First-principles data

BuSH adsorbed on bare RuAl(110), coverage 1.00 per nm², reacted: split into C4H9S (on Ru) and H (on Ru), 1 S-H bond opened by r2SCAN+rVV10 (remark: this method missed its lab check; other products may be lower) => reactive chemisorption energy, gas-phase reference (negative = exothermic) -3.36 eV
zinc-blende GeSi [F-43m, #216], point defect Co_{Ge}, with the pure elements as reservoirs by DFT-HSE06 (remark: a hybrid suits this metal reservoir poorly; not checked against measurements) => E_form (EF at midgap) 1.90 eV, q minimizing the formation energy E_f(q) at EF = Eg/2 above the VBM 0.00 e, defect formation energy at the valence band maximum (q = 0) 1.90 eV, defect formation energy at the valence band maximum (q = -1) 2.48 eV, defect formation energy at the valence band maximum (q = -2) 3.36 eV
aqueous oxidation of the Si-Si bond of SiH3-SiH3 (a cluster model of silicon) by peracetic acid with HF, 3 further explicit waters, etchant at 1 mol/L, its parts already together, one-step oxidation by r2SCAN-D4/SMD//B3LYP-D4 (remark: this method missed its lab check; the change with temperature is unreliable) => base-10 logarithm of the per-bond Eyring rate in s⁻¹ at 80 °C and a pre-associated etchant concentration of 1 mol L⁻¹ -0.2
freestanding Hf0.5Zr0.5O2 membrane with (100) faces and 6 cation layers, derived from the antipolar orthorhombic Pbca polymorph, indexed on a 10.0 × 5.2 × 5.1 Å cell, Hf and Zr in alternate planes, with 1 H2O taken up on each face per 27 Å² cell by r2SCAN+rVV10 (remark: not checked against measurements) => mean cation–anion bond length in cation layer 1 (numbered from the surface, average of the two faces) 2.106 angstrom, mean cation–anion bond length in cation layer 2 (numbered from the surface, average of the two faces) 2.139 angstrom, mean cation–anion bond length in cation layer 3 (numbered from the surface, average of the two faces) 2.142 angstrom
reaction SiCl3(g) + e⁻ → SiCl2⁺(g) + Cl⁻(g) + e⁻ by B2GP-PLYP-D3(BJ)//ωB97X-D3(BJ) (remark: not checked against measurements) => minimum energy thermochemically required for the reaction at 0 K 8.83 eV
gaseous MoH, name: molybdenum monohydride by binary-encounter-Bethe (BEB) theory on Hartree-Fock orbitals with an ωB97M-V threshold (remark: not checked against measurements; Hartree-Fock's electronic state may differ from DFT's) => total electron impact ionisation cross-section at 8 eV 0.0915 Å², total electron impact ionisation cross-section at 10 eV 0.474 Å², total electron impact ionisation cross-section at 12 eV 1.37 Å², total electron impact ionisation cross-section at 15 eV 2.69 Å², total electron impact ionisation cross-section at 20 eV 4.26 Å², total electron impact ionisation cross-section at 30 eV 5.85 Å²
gas-phase dissociative ionization e⁻ + YCl2(NHMe) → YCl(NHMe) + Cl⁺ + 2 e⁻ by B2GP-PLYP-D3(BJ)//ωB97X-D3(BJ) (remark: not checked against measurements) => minimum energy thermochemically required for the reaction at 0 K 18.24 eV
the aqueous equilibrium [Ge(H3SiO4)(OH)3] + H4SiO4 ⇌ [Ge(H3SiO4)2(OH)2] + H2O, ligand, in any protonation state: silicate by ωB97M-V/SMD//B3LYP-D4 with 12 explicit outer waters plus a DLPNO-CCSD(T) correction found without them (remark: not checked against measurements, and ωB97M-V/SMD's mean absolute error on binding constants is 1.8 log units) => common logarithm of the reaction equilibrium constant at 25 °C -1.5
non-crystalline In–Ga–Zn oxide with [In]:[Ga]:[Zn] = 4:1:1, O atom (bonded to 3 In; 3.89 Å from the defect) at interstitial H (charge -1; as a hydroxyl; nearest metals Zn at 2.3 Å, In at 2.5 Å, In at 2.6 Å, In at 2.6 Å and In at 2.8 Å) by HSE06 on r2SCAN geometries (remark: such values missed their lab check; a learned potential made the glass; it may ionize in a larger cell; metals trap two of the electrons, and in HSE06 such forms are almost never as stable as charge +1) => ¹⁷O C_Q -1.68 MHz
amorphous Si3N4 with 4.3 NH2 and 4.3 NH per nm², reaction Mo(CO)6 → Mo(CO)5* + CO at a full inhibitor layer of HCOOH (bound by HCOOH + NH2* → CHO2* + NH3; 4.3 per nm²), less one molecule per cell,, 1.16 nm² cell, gas at 10 Pa by transition-state theory on ωB97M-V//r2SCAN+rVV10 (remark: not checked against measurements; its edge-sharing tetrahedra may be unusually reactive; one patch of a glass that a learned potential made; the slab has a lower form; with estimated vibrations) => log10 k_fwd (k_fwd in s⁻¹, adsorbed reactant) at 250 °C -0.2
anatase (titanium dioxide), F_{O}–N_{O} pair, charge 0, atom: N with 3 Ti at 1.89 to 1.92 Å, part of the defect by DFT-r2SCAN => ground-state Bader charge of N -1.33 e
the reaction HCO* → CO* + H* on Si/Ti-terminated C54-TiSi2(131) (axes a < b < c) by harmonic transition-state theory on optB88-vdW//rev-vdW-DF2 (remark: the same calculation in rev-vdW-DF2 missed its lab check on barriers) => log10 of the forward rate constant in s⁻¹ at 200 °C 7.1, log10 of the forward rate constant in s⁻¹ at 300 °C 8.2, log10 of the forward rate constant in s⁻¹ at 400 °C 9.0, log10 kb (s⁻¹ per site, unit coverages) at 300 °C 9.3